* Sr₂Pd(100) slab (I4/mcm, no. 140), 11.1 Å thick film: PBEsol E_surf 0.38 J m-2